Computed values

Crystal  System  Theory  Calculated gap between filled and empty levels [eV]
hexagonal WSi2  germanium incorporated on the silicon sublattice (Ge_Si), 1 out of 18  MS0  0.079